DFT results

At the r²SCAN+rVV10 level, RbKCuVSe4 (No. 22) shows a shear modulus of 10 GPa and a Young's modulus E of 27 GPa.